Computed values

r2SCAN+D4+SOC run on tetragonal InAl2As2Sb in I-4m2 finished: CBM effective mass = 0.12 m_0
r²SCAN run on Cd3ZnSe3Te in Cm finished: CBM effective mass = 0.10 m_0
r2SCAN+D3(BJ)-ATM run on HfZrPt2GaBi in I-4 finished: CBM effective mass = 0.77 m_0
PBEsol+D3(BJ) run on tetragonal ordered Mg0.2Hg0.4Zn0.4Se in I-4m2 finished: CBM effective mass = 0.04 m_0
GLLB-SC run on monoclinic PdGeS2Se in C2/m finished: CBM effective mass = 0.41 m_0
r²SCAN run on monoclinic Al6SbPAs4 in Cm (remark: doubtful) finished: CBM effective mass = 0.32 m_0
r²SCAN run on tetragonal ordered InP0.5Sb0.5 in I-42d finished: CBM effective mass = 0.03 m_0
HSEsol+SOC run on tetragonal RbMgSb in P4/nmm finished: CBM effective mass = 0.28 m_0
rVV10 run on rhombohedral SrCdAsI in R-3m, free-standing 2D crystal, 2L finished: CBM effective mass = 0.07 m_0
GGA-PBEsol run on trigonal Al6N5As in P31m finished: CBM effective mass = 0.26 m_0
N12-SX run on tetragonal ordered CdSe0.25S0.25Te0.5 in I-4 finished: CBM effective mass = 0.11 m_0
GLLB-SC run on InSiTe3, sheet finished: CBM effective mass = 0.35 m_0
TASK run on orthorhombic SrPbCa2Zn2S6 in Amm2 finished: CBM effective mass = 0.62 m_0
LDA run on trigonal Al2Si2P3Br3 in P31m (remark: doubtful) finished: CBM effective mass = 1.34 m_0
r2SCAN+D3(BJ) run on HfSnGe2O8 in Imm2 finished: CBM effective mass = 0.29 m_0
r²SCAN run on TlAgMnSnBr6 in R3 (remark: doubtful) finished: CBM effective mass = 0.91 m_0
r2SCAN+rVV10 run on tetragonal SbVO4 in I41/a finished: CBM effective mass = 0.87 m_0
r2SCAN+D3(BJ) run on monoclinic As2S2Se in P21/c finished: CBM effective mass = 0.58 m_0
r²SCAN run on hexagonal lead(II) oxide in P63mc, free-standing 2D crystal, 4L finished: CBM effective mass = 0.59 m_0
r²SCAN run on triclinic Cd4HfSn3O12 in P-1 finished: CBM effective mass = 0.23 m_0
GGA-PBEsol run on tetragonal Ga2GeSe in I-42d finished: CBM effective mass = 0.02 m_0
GGA-PBEsol run on tetragonal ordered MgGe0.5Si0.5As2 in I-4 (remark: doubtful) finished: CBM effective mass = 0.11 m_0
rVV10 run on rhombohedral MgBi2Te4 in R-3m finished: CBM effective mass = 0.11 m_0
HSE06 run on monoclinic Ca2LaInSe4 in P2/m finished: CBM effective mass = 0.47 m_0